Simulation summary

TiCu3Zn in Cmcm, No. 63 by r²SCAN with the coupling to phonons => r2SCAN Sommerfeld coefficient 3.82 mJ/(mol K²)
Cu2Al2TeSe3 in C2 by HSE (remark: with a line 83% as strong at 169 cm⁻¹) => position of the strongest Raman peak between 150 and 450 cm⁻¹ (HSE06) 177 cm^-1
Cd4TeS3 in I-42m, No. 121 by DD-RSH-CAM with spin-orbit coupling => calculated lowest direct band-to-band transition energy minus band gap in DD-RSH-CAM 0.00 eV
MnFe2B4 in Immm, No. 71 by Meep, on r²SCAN => wire grid polarizer contrast ratio at 365 nm 27.5 dB, wire-grid polarizer transmittance at 365 nm 65 %